Calculated properties

BeZn$_6$Te$_7$ in R3; PBEsol (remark: without LO-TO splitting); ω$_{max}$(Γ): 435 cm⁻¹
Zr2TiPd2Ni2As4 in Pm, +3% biaxial strain in the (001) plane; r2SCAN; d$_{max}$ from Ni to its first coordination shell: 2.864 Å; perpendicular strain ε$_⊥$ along the (001) normal: -2.275 %
In4AlP4Sb in Imm2, at 2 GPa; r2SCAN (remark: doubtful); hole effective mass m$_h$* harmonically averaged over directions: 0.207 m_e
BeZnSi$_2$P$_4$ in Aem2; PET-MAD-S 1.6 (machine-learned potential); heat of formation: -0.4 eV/atom
PdNi$_2$Cd in P4/mmm; PBEsol (remark: without LO-TO splitting); ω$_{max}$(Γ): 242 cm⁻¹
Sn$_3$As$_4$ in P-43m, at 3 GPa; LDA; volume: 25 Å³/atom
FeB-type MnB, +0.75% (010) biaxial strain; PBEsol; D(E) averaged from about 0.2 eV below to about 0.2 eV above E$_F$: 0.599 states/eV per atom; DOS spin polarization near E$_F$: 34.05 %; maximum spin magnetic moment on a single atom: 1.818 Bohr magnetons; ΔE vs. the undeformed cell: 1.103 meV/atom; mean biaxial stress (tension positive): 3.822 GPa
Li$_2$YScSe$_4$ in P2/m; HSE06; theoretical band-gap energy: 2.1 eV
PrAgAl$_3$ in I4mm; PBEsol+U; magnetic moment per atom: 0.4 μB/atom
Mg3HgSe4 in Pmm2, on the lattice of Cd3HgSe4; HSEsol (remark: doubtful); hole effective mass m$_h$* harmonically averaged over directions: 0.699 m_e
CrBiTe2 in R-3m; optPBE-vdW; D(E) averaged from about 0.4 eV below to about 0.4 eV above E$_F$: 0.437 states/eV per atom; maximum spin magnetic moment on a single atom: 2.798 Bohr magnetons
MoNi$_5$Al$_4$ in P4/mmm, +1.5% (001) biaxial strain; AM05; D(E) averaged from about 0.2 eV below to about 0.2 eV above E$_F$: 0.630 states/eV per atom; ΔE vs. the undeformed cell: 2.446 meV/atom; mean biaxial stress (tension positive): 2.415 GPa
MnIrO$_4$ in P2/m, +1% (100) biaxial strain; rVV10; magnetic moment per atom: 0.4 μB/atom
C14 TiCr$_2$, (10-10) in-plane biaxial strain of -2.25%, no out-of-plane cell relaxation; PBEsol; D(E) averaged from about 0.4 eV below to about 0.4 eV above E$_F$: 0.715 states/eV per atom; ΔE vs. the undeformed cell: 21.01 meV/atom; mean biaxial stress (tension positive): -12.15 GPa
GaAl3P3Sb in R3m; r2SCAN; volume: 22 Å³/atom
Cu$_2$CoS$_3$ in Pmmn; r2SCAN; D(E) averaged from about 0.4 eV below to about 0.4 eV above E$_F$: 0.590 states/eV per atom
SrAg$_2$S$_2$ in I4/mmm; optB88-vdW; elastic stiffness constant C$_{13}$: 38.20 GPa; elastic stiffness constant C$_{33}$: 109.4 GPa; elastic stiffness constant C$_{44}$: 6.62 GPa; ν$_H$: 0.370; v$_L$ (polycrystal): 3.944 km s⁻¹; transverse elastic wave velocity in the polycrystal: 1.791 km s⁻¹
Ni2AgCuIn8 in P422; PET-OMat-S (machine-learned potential); volume: 20 Å³/atom
Ta4SnC2As in P-6m2, +2.4% biaxial strain in the (0001) plane; r2SCAN; theoretical band-gap energy: 0.0 eV
CoAu$_4$Cu$_5$ in P3m1; r2SCAN; heat of formation: 0.1 eV/atom
Ti$_7$Te in Fm-3m; PBEsol; bulk modulus K: 122 GPa
Ag$_2$ZnGeSe$_3$Te in Cm; SG4; theoretical band-gap energy: 0.0 eV
Y$_2$OS$_2$ in P4/nmm; TASK; average electron effective mass: 0.41 m_e
Ti$_3$Si$_4$C$_7$ in R3m; WC (remark: doubtful); average electron effective mass: 0.78 m_e
Sc$_3$Sb$_2$Te in P-3m1, constrained to the Y$_3$Sb$_2$Te lattice; r2SCAN; D(E) averaged from about 0.2 eV below to about 0.2 eV above E$_F$: 0.468 states/eV per atom; G$_{VRH}$: 26.48 GPa; E$_{VRH}$: 62.72 GPa; elastic stiffness constant C$_{11}$: 70.16 GPa; elastic stiffness constant C$_{12}$: 16.14 GPa; elastic stiffness constant C$_{13}$: 14.22 GPa
Zr$_5$TaGe$_4$ in P4/m; r2SCAN; volume: 19 Å³/atom
K$_2$TlBr$_3$ in Immm; r2SCAN (remark: without LO-TO splitting); ω$_{max}$(Γ): 123 cm⁻¹
Sn$_4$S$_3$Te in Cmmm, at 2 GPa; PBEsol; volume: 25 Å³/atom
AgAl$_2$Te$_4$ in P-42m; MACE-MPA-0 (machine-learned potential) (remark: without LO-TO splitting); ω$_{max}$(Γ): 303 cm⁻¹
C$_4$H$_6$P$_{10}$ in P2$_1$/c; PET-OMat-S (machine-learned potential) (remark: doubtful: it includes the strain energy of another functional's geometry); heat of formation: 0.3 eV/atom
BaDyO$_6$I in P312; r2SCAN (remark: doubtful: the cell isn't fully relaxed); magnetic moment per atom: 0.6 μB/atom
Ge$_2$Zn$_2$SeTe$_3$ in P3m1; rev-vdW-DF2; heat of formation: -0.1 eV/atom